Computed values

- ordered Hf₀.₂Ti₀.₈N in #71, pressure: 8 GPa: PBE lattice parameter a 3.024 Å, b 4.283 Å, lattice parameter c 15.13 Å, D_calc 7.457 g/cm^3, average nearest-neighbour interatomic distance 2.112 Å, shortest Hf–neighbor distance in the first coordination shell 2.141 Å
- Hf3Ti2N5 in C2/m, +0.75% biaxial strain in the (100) plane: PBE lattice parameter a 10.38 Å, b 3.173 Å, lattice parameter c 7.755 Å, D_calc 10.49 g/cm^3, average nearest-neighbour interatomic distance 2.188 Å, shortest Hf–neighbor distance in the first coordination shell 2.215 Å
- ordered Zr₀.₅Ti₀.₅O₂ in #13, ε_biax = +2.4% in the (001) plane: PBEsol total energy per atom referenced to zero strain 11.58 meV per atom, average of the two in-plane principal stresses (tension taken as positive) 6.262 GPa
- AuBi8Sb in C222, on the lattice of AuSn8Sb: PBE DOS near E_F (about ±0.2 eV) 0.559 states/eV per atom